MnIr2Al4 (space group R-3m), (01-15) surface
functional: r2SCAN
surface energy per unit area: 1.79 J/m2

MnOs (space group Pm-3m), (210) surface
functional: r2SCAN
surface energy per unit area: 2.99 J/m2